First-principles data

## HfZrSeS5 [Pm]
PBE+D3(BJ) results
enthalpy of formation: -1.34 eV/atom

## 2H-VTe2 [P63/mmc], sheet, 1 layer
rev-vdW-DF2 results
enthalpy of formation: -0.21 eV/atom

## LaPd2As2 [I4/mmm]
LDA results
enthalpy of formation: -0.95 eV/atom

## MgZn3O4 [Cm]
PBE+D3 results
remark: doubtful: it includes the strain energy of another functional's geometry
enthalpy of formation: -1.78 eV/atom

## spinel LiZnNbO4
PBE results
remark: doubtful: it includes the strain energy of another functional's geometry
enthalpy of formation: -2.22 eV/atom

## In2Al2S5O [C2]
MACE-MPA-0 (machine-learned potential) results
enthalpy of formation: -0.92 eV/atom

## Ga4AlPAs4 [Imm2]
MACE-MPA-0 (machine-learned potential) results
enthalpy of formation: -0.40 eV/atom

## KCrF3 [C2/m]
PBE results
enthalpy of formation: -2.48 eV/atom

## HfMoCN [P3m1]
PET-OMat-S (machine-learned potential) results
enthalpy of formation: -0.69 eV/atom

## RuNiSi4 [R-3m]
MACE-MPA-0 (machine-learned potential) results
enthalpy of formation: -0.34 eV/atom

## InAlO3 [R32]
RPBE+D3 results
remark: doubtful: it includes the strain energy of another functional's geometry
enthalpy of formation: -2.14 eV/atom

## SnSiO4 [Pmmm]
r2SCAN results
enthalpy of formation: -2.15 eV/atom

## Al4As3F3 [Cm]
PET-MAD-S 1.6 (machine-learned potential) results
enthalpy of formation: -1.73 eV/atom

## ordered Mg0.75Zn0.25Cl2 [P1]
SevenNet-l3i5 (machine-learned potential) results
enthalpy of formation: -1.66 eV/atom

## Pt3Si2 [Cmcm]
PBE results
enthalpy of formation: -0.64 eV/atom

## In2SeS [P-3m1]
r2SCAN results
remark: doubtful: it includes the strain energy of another functional's geometry
enthalpy of formation: -0.69 eV/atom